r2SCAN on r2SCAN+rVV10 geometries run on vitreous SiO2, one CH4 molecule, guest in the most stable position of one cell, its centre 3.51 Å from the nearest atom of the empty glass, nearest guest–host pair H–O at 2.87 Å (remark: not checked against measurements; a learned potential made the glass) finished: binding energy of the dissolved species in the host (free gas as zero, negative if bound) = -0.14 eV
r2SCAN+rVV10 run on BH3/m-ZrO2(-111) (clean surface), coverage 0.75 × 10¹⁴ cm⁻², molecular state (remark: not checked against measurements; counts from the monomer, though the vapour can be largely dimers) finished: Ead (negative values indicate attraction to the surface) = -2.40 eV
PBEsol (partly with r2SCAN force constants) + T-matrix and Boltzmann transport run on wurtzite GaN, N vacancy, +3 charge state, excluding phonon scattering by free carriers, isotropic average (remark: the same calculation in r2SCAN missed its lab check on dopants that give free carriers; the defect's scattering is probably a little low; a lower structure may have been missed; this charge state may not be the stable one) finished: κL at 300 K with 1 × 10¹⁷ defects/cm³ = 224 W/m·K, phonon heat conductivity for 1 × 10¹⁸ defects per cubic centimetre at 300 K = 218 W/m·K, kL (300 K, defect conc. 1e19 cm⁻³) = 181 W/m·K, lattice thermal conductivity (LTC) with 1 × 10^20 defects/cm^3 at T = 300 K = 90.2 W/m·K, lattice thermal conductivity κL (300 K, 1e21 defects/cm³) = 29.5 W/m·K
LAK + Landauer transport run on fcc Cu Σ3(112)[1-10] symmetric tilt GB with Ta solute, substitutional at Cu site, 6.39 solute atoms/nm² (remark: the same calculation in r2SCAN missed its lab check on pure metals' clean boundaries; the solute changed the boundary's structure; may not be converged) finished: solute contribution to the specific grain boundary resistance = 0.509 fΩ m², specific resistance (resistance × area) = 0.618 fΩ m², 1 − T̄ (T̄ = mean electron transmission probability) = 41.0 %, ballistic Landauer conductance per unit area = 0.6636 ×10¹⁵ S/m²